Calculated properties

rock-salt scandium nitride (space group Fm-3m)
functional: DFT-r2SCAN
computed width of the largest electronic gap close to EF: 0.329 eV
computed electronic gap between occupied and empty levels: 0.329 eV
experiment: band gap = 0.9 eV

AuZnGe(1 1 0) (space group F-43m), 8.6 Å thick film
functional: DFT-HSE06
computed bandgap: 0.00 eV

InGa2Al3P6 (space group P-4m2), neutral Ga-on-Al antisite (site 1 of 2), 24-atom cell
functional: EV93
computed width of the largest electronic gap close to EF: 2.028 eV
computed electronic gap between occupied and empty levels: 2.028 eV

Zr2PdAl3 (space group R-3m), titanium substituting for zirconium (Ti_Zr), 1 of 8 replaced
functional: DFT-r2SCAN
cell parameter a: 5.324 angstrom
cell parameter along the c axis: 12.57 angstrom
average distance from the impurity site to the 16 nearest atoms: 3.098 angstrom
relative change in volume per atom: -1.176 %

Bi3InS6 (space group Cmc21), Se substituting for S (site 1 of 4), 1 in 24
functional: SevenNet-l3i5 (machine-learned potential)
ΔE_sub: 0.07 eV

TaMoFe4 (space group F-43m), rhenium substituting for molybdenum (Re_Mo), 1 of 4 replaced
functional: DFT-r2SCAN
density of states N(E) averaged over approximately EF ± 0.4 eV: 0.769 states/eV per atom
spin polarisation near the Fermi level: 9.06 %
total spin moment ms of the cell: 39.87 μB
maximum local spin moment: 2.510 μB

TiCr5Si2 (space group P-4m2)
functional: DFT-PBEsol
density of states N(E) averaged over approximately EF ± 0.4 eV: 0.626 states/eV per atom
excess enthalpy over a mechanical mixture of Pm-3n Ti3Si and Pm-3n Cr3Si: -8.665 meV atom⁻¹

PrCo2B2 (space group I4/mmm)
functional: PBEsol+SOC
density of states N(E) averaged over approximately EF ± 0.2 eV: 1.407 states/eV per atom
maximum local spin moment: 1.715 μB
maximum absolute local orbital moment: 1.194 μB